According to r2SCAN on r2SCAN+rVV10 geometries, a surface Mo atom (bonded to 10 Mo, and to N of the adsorbate; 0.2 Å above the adsorbate-free surface's top heavy atom; one of 3 alike) beside intact adsorbed Hf(NEtMe)4 on pristine Mo(110) (θ = 0.65 nm⁻²) has a ground-state q$_{Bader}$(Mo) of 0.11 e, a Bader charge of Mo with the core hole (hole charge included) of -0.34 e and a spread of the Mo 3d5/2 initial-state shifts across like atoms (highest minus lowest) of 0.07 eV.